DFT results

Ca2Ag8BiSb (P-4m2), +4.5% shear strain between [100] and [001]; DFT (r2SCAN); density of states within about 0.4 eV of the Fermi level: 0.335 states/eV per atom; energy relative to the unstrained cell: 3.777 meV/atom; shear stress: 1.235 GPa
Zr3Ta4C7 (R3m), -3% biaxial strain in the (0001) plane; vdW-DF-cx; density of states within about 0.4 eV of the Fermi level: 0.270 states/eV per atom
RuRhMnHf (P-42m, #111); DFT (PBEsol); density of states within about 0.4 eV of the Fermi level: 0.600 states/eV per atom; spin polarisation near the Fermi level: 56.56 %; largest spin moment on one atom: 3.602 μB
CuPtCo2O4 (P2/c); TM; density of states within about 0.4 eV of the Fermi level: 0.313 states/eV per atom
Ag8SbP2 (C2/m, #12), same cell size and shape as Pd8SbP2; DFT (r2SCAN); density of states within about 0.4 eV of the Fermi level: 0.214 states/eV per atom
Ga2NiCo (P4mm, #99); DFT (PBEsol); density of states within about 0.4 eV of the Fermi level: 0.542 states/eV per atom; shear modulus (Hill average): 56.73 GPa; Young's modulus (Hill average): 154.6 GPa; highest zone-centre vibration of the computed cell: 249.1 cm⁻¹; energy relative to the P4/mmm order with 11% unlike pairs: 3.276 meV/atom; Poisson's ratio (Hill average): 0.363
Sn3Ni2Au (P6_3/mmc, #194); DFT (LDA); density of states within about 0.4 eV of the Fermi level: 0.461 states/eV per atom
AgNi (Pmma, #51), spin polarisation off; PBEsol+SOC; density of states within about 0.4 eV of the Fermi level: 1.686 states/eV per atom; energy relative to the ferromagnetic start: 1.99 meV per Ni atom
Bi2ZrTi3P2 (P-3m1, #164), P3m1 ordering, 4% unlike pairs; hybrid DFT (HSE06) (remark: doubtful: a label or description may not fit the structure that was computed); density of states within about 0.4 eV of the Fermi level: 0.356 states/eV per atom
Fe4Ge (I4/m), spins parallel; DFT (LDA); density of states within about 0.4 eV of the Fermi level: 0.882 states/eV per atom; spin polarisation near the Fermi level: 4.04 %; largest spin moment on one atom: 2.002 μB
Sn2AuNi3 (P6/mmm, #191), P6/mmm ordering, 67% unlike pairs; vdW-DF-cx; density of states within about 0.4 eV of the Fermi level: 0.698 states/eV per atom
Co5Pt2Pd (R3m), spins ferromagnetic; DFT (r2SCAN); density of states within about 0.4 eV of the Fermi level: 0.877 states/eV per atom; spin polarisation near the Fermi level: -66.65 %; largest spin moment on one atom: 2.056 μB
PtCu3Ag3 (Cmcm, #63), (100) plane strained biaxially by -0.5%; optPBE-vdW; density of states within about 0.4 eV of the Fermi level: 0.304 states/eV per atom; energy relative to the unstrained cell: 0.410 meV/atom; mean in-plane stress, positive in tension: -0.793 GPa
CuMoNbTi (Pmmm, #47); DFT (PBEsol); density of states within about 0.4 eV of the Fermi level: 0.861 states/eV per atom
Cu2Ni3Co3Nb4 (Pm, #6), (001) plane strained biaxially by +1.6%; r2SCAN+SOC; density of states within about 0.4 eV of the Fermi level: 1.223 states/eV per atom
Sn5S6Te4 (P3m1, #156), (0001) plane strained biaxially by +1.6%; vdW-DF-C09; density of states within about 0.4 eV of the Fermi level: 0.275 states/eV per atom